Computed values

monoclinic (P21/c) HfO2 with Co on 3.12% of the cation sites and compensating vacancies on 1.56% of the O sites (stress-free, one quasi-random Hf31CoO63 cell) was studied in r²SCAN (remark: not checked against measurements), where its orientationally averaged ε∞ equals 4.54.

Within GGA-PBEsol, tetragonal P42/nmc HfO2 with La and Nb substituting 6.25% and 6.25% of the cations, respectively (clamped to the polar phase's (001) plane at -2% biaxial strain, in its own lowest orientation, one quasi-random Hf28La2Nb2O64 cell) (remark: not checked against measurements; the tetragonal cell is distorted, and is tetragonal only on average) is found to have an orientationally averaged ε∞ of 5.18.

the tetragonal (P42/nmc) phase of ZrO2 doped with Er on 6.25% of cation sites, with 1.56% of the O sites vacant for charge compensation (clamped to the polar phase's (001) plane at +2% biaxial strain, in its own lowest orientation, one quasi-random Zr30Er2O63 cell) was studied in r2SCAN+rVV10 (remark: not checked against measurements; the tetragonal cell is distorted, and is tetragonal only on average), where its orientationally averaged ε∞ equals 4.85.

Within r2SCAN+rVV10, tetragonal ZrO2 in P42/nmc with Al at 6.25% and Ga at 6.25% of the cation sites and O vacancies at 3.12% of the O sites for charge neutrality (stress-free, one quasi-random Zr28Al2Ga2O62 cell) (remark: not checked against measurements; the tetragonal cell is distorted, and is tetragonal only on average) is found to have an orientationally averaged ε∞ of 4.87.

Within HSE, tetragonal P42/nmc Hf0.5Zr0.5O2 with Gd and Ta substituting 6.25% and 6.25% of the cations, respectively (stress-free, one quasi-random Hf14Zr14Gd2Ta2O64 cell) (remark: not checked against measurements; the tetragonal cell is distorted, and is tetragonal only on average) is found to have an orientationally averaged ε∞ of 4.55.

Within GGA-PBEsol, the tetragonal (P42/nmc) phase of ZrO2 doped with Al on 6.25% of cation sites, with 1.56% of the O sites vacant for charge compensation (clamped to the polar phase's (111) plane at -1% biaxial strain, in its own lowest orientation, one quasi-random Zr30Al2O63 cell) (remark: not checked against measurements) is found to have an orientationally averaged ε∞ of 5.41.

Within r2SCAN+rVV10, the tetragonal (P42/nmc) phase of Hf0.5Zr0.5O2 doped with Gd on 18.8% of cation sites, with 4.69% of the O sites vacant for charge compensation (stress-free, one quasi-random Hf13Zr13Gd6O61 cell) (remark: not checked against measurements; the tetragonal cell is distorted, and is tetragonal only on average; nearer to cubic than to tetragonal) is found to have an orientationally averaged ε∞ of 4.76.

monoclinic (P21/c) ZrO2 with Y on 6.25% of the cation sites, Ti on 3.12% of the cation sites and compensating vacancies on 1.56% of the O sites (stress-free, one quasi-random Zr29Y2TiO63 cell) was studied in GGA-PBEsol (remark: not checked against measurements), where its orientationally averaged ε∞ equals 5.24.

tetragonal P42/nmc ZrO2 (clamped to the polar phase's (011) plane at -2% biaxial strain, in its own lowest orientation) was studied in r²SCAN (remark: not checked against measurements), where its orientationally averaged ε∞ equals 5.10.

Within DFT-LDA, the P21/c phase of HfO2 (clamped to the polar phase's (101) plane at -1% biaxial strain, in its own lowest orientation) (remark: not checked against measurements; the monoclinic phase is strongly distorted) is found to have an orientationally averaged ε∞ of 4.96.

Gd,Sc-codoped polar orthorhombic (Pca2_1) ZrO2 with Gd on 6.25% and Sc on 6.25% of the cation sites and compensating vacancies on 3.12% of the O sites (stress-free, one quasi-random Zr28Gd2Sc2O62 cell) was studied in r2SCAN+rVV10 (remark: not checked against measurements; a more distorted form of the stress-free polar phase is lower), where its orientationally averaged ε∞ equals 4.92.

Within DFT-LDA, tetragonal (P42/nmc) Hf0.5Zr0.5O2 with Si on 6.25% of the cation sites (clamped to the polar phase's (111) plane at -1% biaxial strain, in its own lowest orientation, one quasi-random Hf15Zr15Si2O64 cell) (remark: not checked against measurements; the tetragonal cell is distorted, and is tetragonal only on average) is found to have an orientationally averaged ε∞ of 5.21.